Crystal	Symmetry	System	Theory	Remark	Result
AuC2SnV4	P-6m2, hexagonal	-	r²SCAN	-	V/N 13 Å³ per atom
Fe2GaNi inverse Heusler alloy	-	-	HSEsol	-	calculated band gap 0.0 eV
GaIO6Sn	P312, trigonal	-	BLYP	doubtful	static dielectric constant 38
As2O2Sr2Te3	C2/m, monoclinic	-	r²SCAN	-	calculated Eg^dir 1.155 eV
CoAgNi4Ga2	I4/mmm	-	GGA-PBEsol	-	mixing energy relative to CoNi2Ga and AgNi2Ga in the P4/mmm structure 43.46 meV/atom; Hill-averaged Poisson ratio 0.329; longitudinal sound velocity vl (polycrystalline) 5.471 km s⁻¹; polycrystalline transverse sound velocity 2.765 km s⁻¹; θD from the mean sound velocity 404.5 K
Ca3Ge2Mg3O2	Fmm2, orthorhombic	-	rev-vdW-DF2	doubtful: it includes the strain energy of another functional's geometry	mixing energy relative to Ca3GeO and Mg3GeO in the Imma structure 10.55 meV/atom
Zr3Te4Se2	Cm	-	r2SCAN+rVV10	-	density of states within about 0.4 eV of the Fermi energy 0.215 states/eV per atom; ω_max(Γ) of the simulation cell 231.7 cm⁻¹
C3TaVW	R3, rhombohedral	-	r2SCAN+SOC	-	E_form -0.2 eV/atom
Ge2Sn	P-3m1, trigonal	+0.5% (0001) biaxial strain	PET-OMat-S (machine-learned potential)	-	V/N 28 Å³ per atom
Hf2InN	R-3m, rhombohedral	-	HSE12s	-	density of states within about 0.2 eV of the Fermi energy 0.335 states/eV per atom; average band velocity magnitude at EF 5.364 10⁵ m/s
CaMg2O8P2	P-3, trigonal	-	r²SCAN	-	V/N 13 Å³ per atom
Co2FeSn	P4/mmm, tetragonal	-	GGA-PBEsol	-	longitudinal sound velocity vl (polycrystalline) 5.240 km s⁻¹; polycrystalline transverse sound velocity 2.612 km s⁻¹; θD from the mean sound velocity 372.1 K
AlCoNbNi	F-43m, cubic	P = 6 GPa	r²SCAN	-	net spin moment 0.4 μB/atom
CaYAgGa	F-43m	-	PET-MAD-S 1.6 (machine-learned potential)	-	E_form -0.5 eV/atom
MoV	P4/nmm, tetragonal	-	HSE	-	lowest optical-branch frequency at the BZ center (negative for an imaginary mode) 142.6 cm⁻¹
Mo2Ru4IrAl	R-3m	-	GGA-PBEsol	-	lowest optical-branch frequency at the BZ center (negative for an imaginary mode) 113.3 cm⁻¹